First-principles data

Calculations on trigonal MnAg2F6 (P-31m) with r²SCAN+U yield a V/N of 13.7 Å³/atom.
With r2SCAN meta-GGA, we obtain for MgMnFeAs2 (P-4m2) a V/N of 20.8 Å³/atom.
With r2SCAN meta-GGA, we obtain for tetragonal CuLaSrO4 (I4mm) a V/N of 13.1 Å³/atom.
With r2SCAN meta-GGA, we obtain for cubic In6Cs3Cl (Pm-3m) a V/N of 38.3 Å³/atom.